First-principles data

Cd4Te3S [P-43m] / RPBE+D3 / electron effective mass 0.07 electron masses
AlInO3 [R32] / PBE / electron effective mass 0.25 electron masses
RuScBiTiO6 [R3] / PBE / electron effective mass 3.14 electron masses
lithium tantalate [C2/m] / LDA / electron effective mass 1.11 electron masses
MgSn2GeO4 [Pm] / rVV10 / electron effective mass 0.41 electron masses
Mg4Se3Te [Cm] / TASK / electron effective mass 0.30 electron masses
In2Te5 [I4/m] / PBEsol / electron effective mass 0.30 electron masses
Tl4O3 [P21/m] / LDA / electron effective mass 0.26 electron masses